Computed values

| Formula | Space group | Case | Functional | Remark | Result |
|---|---|---|---|---|---|
| ScTaFe4 | F-43m | Zr_Ta center, substituted fraction x = 1/4 | GGA-PBEsol | - | density of states within about 0.4 eV of the Fermi level 0.943 states/eV per atom; spin polarisation near the Fermi level -7.82 %; net spin moment of the cell 23 μB; largest spin moment on one atom 1.706 μB |
| Ba2Au7Sn | P-4m2 | Ge_Sn center, substituted fraction x = 1/4 | r2SCAN meta-GGA | - | density of states within about 0.4 eV of the Fermi level 0.327 states/eV per atom |
| Hf5NbN6 | R32 | - | mTASK | - | density of states within about 0.4 eV of the Fermi level 0.247 states/eV per atom |
| PuRh2Si2 | I4/mmm | Al_Si center, substituted fraction x = 1/10 | DFT-LDA | not the ground state | density of states within about 0.4 eV of the Fermi level 1.652 states/eV per atom; spin polarisation near the Fermi level 72.50 %; net spin moment of the cell 26.55 μB; largest spin moment on one atom 4.835 μB |
| C15 NbCr2 | Fd-3m | Ga_Nb center, substituted fraction x = 1/8 | r2SCAN meta-GGA | - | density of states within about 0.4 eV of the Fermi level 0.798 states/eV per atom |
| Sn2ZrTiS4Se4 | P-1 | - | vdW-DF-C09 | - | density of states within about 0.4 eV of the Fermi level 0.253 states/eV per atom |
| Pt3NiAl2 | C2/m | Ir substituting for Pt (next to 6 Al, 2 Ni and 4 Pt), 1 in 18 | SOGGA | - | density of states within about 0.4 eV of the Fermi level 0.434 states/eV per atom |
| Nb5Te4 | I4/m | Al_Nb center (7-fold site), doped with 20% aluminum | r2SCAN+SOC | - | density of states within about 0.4 eV of the Fermi level 0.510 states/eV per atom |
| Mn2Ga2Ge | P-3m1 | neutral Ge_i center, cell size N_atoms = 30 | vdW-DF-cx | - | density of states within about 0.4 eV of the Fermi level 0.554 states/eV per atom; spin polarisation near the Fermi level 1.18 %; net spin moment of the cell 24.32 μB; largest spin moment on one atom 2.752 μB |
| Sb2AsTe2 | C2/m | - | DFT-LDA | - | density of states within about 0.4 eV of the Fermi level 0.264 states/eV per atom |
| Au5AgGa2 | I4/mcm | - | HSE06 hybrid DFT | - | density of states within about 0.4 eV of the Fermi level 0.199 states/eV per atom |
| Nb2Cr | I4/mmm | - | HSE06 hybrid DFT | - | density of states within about 0.4 eV of the Fermi level 0.785 states/eV per atom |
| Ca8PdAu5 | I-4 | - | r2SCAN+rVV10 | - | density of states within about 0.4 eV of the Fermi level 0.500 states/eV per atom |
| NaCl-type indium phosphide | - | S_P center, substituted fraction x = 1/16 | GGA-PBEsol | - | density of states within about 0.4 eV of the Fermi level 0.474 states/eV per atom |
| La2Sc2Ge2N | I4/mmm | neutral La_Sc center, cell size N_atoms = 35 | r2SCAN+SOC | - | density of states within about 0.4 eV of the Fermi level 0.594 states/eV per atom |
| WTi2VO8 | Cmmm | P_O center (next to 2 Ti and 1 V), substituted fraction x = 1/16 | HSE06 hybrid DFT | not the ground state | density of states within about 0.4 eV of the Fermi level 0.034 states/eV per atom; spin polarisation near the Fermi level 53.60 %; net spin moment of the cell 5 μB; largest spin moment on one atom 2.239 μB |